Simulation summary

Crystal  Space group  System  Method  Result
Pt6ZnSb  Fm-3m, No. 225  -  r2SCAN  density of states N(E) averaged over approximately EF ± 0.4 eV 0.531 states/eV per atom
Cd2Zn2S3Te  R3m  (11-20) surface, 6.1 Å film  r2SCAN  VBM depth below vacuum 5.93 eV